30%-Al AlGaN with Si doping of 10^18/cm³ at a growth temperature of 1050 °C and a relative chemical potential Δμ(N) of −1 eV / VASP (PBEsol, Makov-Payne) / log10 electron carrier concentration (cm^-3) 17.86 / donor supersaturation Δμ -1.09 eV